First-principles data

At the DFT-r2SCAN level, LiBaAgSiTe4 (#82) (carriers: holes, per-atom: 0.1) shows a SC transition temperature (r2SCAN, hole-doped, 0.1 h⁺/atom) of 2.2 K, a superconducting T_c from an anisotropic r2SCAN calculation at a hole concentration of 0.1 per atom of 2.5 K, a r2SCAN electron-phonon coupling constant λ at a doping of 0.1 holes per atom of 0.68 and a logarithmic average phonon frequency ω_log at 0.1 holes per atom in r2SCAN of 7.0 meV. At the DFT-r2SCAN level, Mg2CdZnS4 (I-42m) (carriers: holes, per-atom: 0.1) shows a SC transition temperature (r2SCAN, hole-doped, 0.1 h⁺/atom) of 0.0 K, a superconducting T_c from an anisotropic r2SCAN calculation at a hole concentration of 0.1 per atom of 0.0 K, a r2SCAN electron-phonon coupling constant λ at a doping of 0.1 holes per atom of 0.32 and a logarithmic average phonon frequency ω_log at 0.1 holes per atom in r2SCAN of 10.9 meV. According to DFT-r2SCAN, B3 BeTe (carriers: holes, per-atom: 0.1) has a SC transition temperature (r2SCAN, hole-doped, 0.1 h⁺/atom) of 0.7 K, a superconducting T_c from an anisotropic r2SCAN calculation at a hole concentration of 0.1 per atom of 0.6 K, a r2SCAN electron-phonon coupling constant λ at a doping of 0.1 holes per atom of 0.40 and a logarithmic average phonon frequency ω_log at 0.1 holes per atom in r2SCAN of 21.6 meV. According to DFT-r2SCAN, LiBeSb (#186) (carriers: holes, per-atom: 0.1) has a SC transition temperature (r2SCAN, hole-doped, 0.1 h⁺/atom) of 0.3 K, a superconducting T_c from an anisotropic r2SCAN calculation at a hole concentration of 0.1 per atom of 0.2 K, a r2SCAN electron-phonon coupling constant λ at a doping of 0.1 holes per atom of 0.33 and a logarithmic average phonon frequency ω_log at 0.1 holes per atom in r2SCAN of 26.7 meV. At the DFT-r2SCAN level, ordered Mg0.5Cd0.5P2 (#22) (carriers: holes, per-atom: 0.1) shows a SC transition temperature (r2SCAN, hole-doped, 0.1 h⁺/atom) of 6.7 K, a superconducting T_c from an anisotropic r2SCAN calculation at a hole concentration of 0.1 per atom of 7.3 K, a r2SCAN electron-phonon coupling constant λ at a doping of 0.1 holes per atom of 0.81 and a logarithmic average phonon frequency ω_log at 0.1 holes per atom in r2SCAN of 13.2 meV. At the DFT-r2SCAN level, RhAsSe (#198) (carriers: holes, per-atom: 0.1) shows a SC transition temperature (r2SCAN, hole-doped, 0.1 h⁺/atom) of 7.5 K, a superconducting T_c from an anisotropic r2SCAN calculation at a hole concentration of 0.1 per atom of 7.8 K, a r2SCAN electron-phonon coupling constant λ at a doping of 0.1 holes per atom of 0.70 and a logarithmic average phonon frequency ω_log at 0.1 holes per atom in r2SCAN of 19.0 meV. According to DFT-r2SCAN, Ba4AgHgSnSb (R3m) (carriers: holes, per-atom: 0.1) has a SC transition temperature (r2SCAN, hole-doped, 0.1 h⁺/atom) of 0.4 K, a superconducting T_c from an anisotropic r2SCAN calculation at a hole concentration of 0.1 per atom of 0.4 K, a r2SCAN electron-phonon coupling constant λ at a doping of 0.1 holes per atom of 0.45 and a logarithmic average phonon frequency ω_log at 0.1 holes per atom in r2SCAN of 4.9 meV. At the DFT-r2SCAN level, GeSi2P4 (I-42m) (carriers: holes, per-atom: 0.1) shows a SC transition temperature (r2SCAN, hole-doped, 0.1 h⁺/atom) of 0.9 K, a superconducting T_c from an anisotropic r2SCAN calculation at a hole concentration of 0.1 per atom of 1.0 K, a r2SCAN electron-phonon coupling constant λ at a doping of 0.1 holes per atom of 0.43 and a logarithmic average phonon frequency ω_log at 0.1 holes per atom in r2SCAN of 16.3 meV. According to DFT-r2SCAN, BeGeN2 (I-42d) (carriers: holes, per-atom: 0.1) has a SC transition temperature (r2SCAN, hole-doped, 0.1 h⁺/atom) of 2.7 K, a superconducting T_c from an anisotropic r2SCAN calculation at a hole concentration of 0.1 per atom of 2.8 K, a r2SCAN electron-phonon coupling constant λ at a doping of 0.1 holes per atom of 0.41 and a logarithmic average phonon frequency ω_log at 0.1 holes per atom in r2SCAN of 54.0 meV. At the DFT-r2SCAN level, Si2Se3 (#5) (carriers: holes, per-atom: 0.1) shows a SC transition temperature (r2SCAN, hole-doped, 0.1 h⁺/atom) of 0.7 K, a superconducting T_c from an anisotropic r2SCAN calculation at a hole concentration of 0.1 per atom of 0.8 K, a r2SCAN electron-phonon coupling constant λ at a doping of 0.1 holes per atom of 0.44 and a logarithmic average phonon frequency ω_log at 0.1 holes per atom in r2SCAN of 13.0 meV.